According to HSE06 on r2SCAN geometries, an O atom (bonded to 1 In and 2 Ga at 1.84 to 2.30 Å) in underdense amorphous InGaZnO4 of density 5.24 g/cm³ (defect-free quenched configuration #8) (remark: such values missed their lab check; a learned potential made the glass) has a ¹⁷O quadrupolar coupling constant C_Q of 5.36 MHz.

At the HSE06 on r2SCAN geometries level, an O atom (bonded to 3 In and 1 Zn; 3.90 Å from the defect) at an O vacancy (charge 0; the missing O was bonded to 2 In and 1 Ga; nearest metals Ga at 1.6 Å, In at 1.8 Å, In at 1.9 Å, In at 3.1 Å and Ga at 3.3 Å) in a-In–Ga–Zn–O with cation ratio In:Ga:Zn = 4:2:3 (remark: such values missed their lab check; a learned potential made the glass) shows a ¹⁷O quadrupolar coupling constant C_Q of 2.73 MHz.

At the DFT (r2SCAN) level, an O atom (bonded to 4 Ga; 2.48 Å from the defect) at an O vacancy holding one H (charge -1; as H on metal; the missing O was bonded to 3 Ga; nearest metals Ga at 1.7 Å, Ga at 1.9 Å, Ga at 2.2 Å, Ga at 2.7 Å and Ga at 3.2 Å) in amorphous Ga2O3 (remark: such values missed their lab check; a learned potential made the glass; metals trap two of the electrons, and in HSE06 such forms are almost never as stable as charge +1) shows a ¹⁷O quadrupolar coupling constant C_Q of 4.03 MHz and an asymmetry parameter of the nuclear quadrupole interaction of 0.07.